[PBEsol ΔSCF on r2SCAN+rVV10 geometries] bare Ta(110), surface Ta atom (bonded to 10 Ta, and to 2 C of the adsorbate; 0.1 Å above the adsorbate-free surface's top heavy atom) beside reacted hexafluorobutadiene (split into 4 × F (on Ta) and C4F2 (on Ta)), coverage 0.81 per nm² (remark: its lab check passed, but had no case like this; other products may be lower): BE(Ta 4f7/2) relative to the Fermi edge with single-line experimental calibration = 22.12 eV, Ta 4f7/2 chemical shift referenced to the substrate's own Ta 4f7/2 line = 0.55 eV